Calculated properties

Q: What does r2SCAN+rVV10 give for K2ZnGeTe4 (space group I-42m)?
A: The mean electron effective mass is 0.32 electron masses.

Q: What does r²SCAN give for Cu2Au5Zn2 (space group C2/m)?
A: The mean Bader charge (Cu) is 0.34 e, the mean Bader charge (Au) is -0.39 e and the mean Bader charge (Zn) is 0.63 e.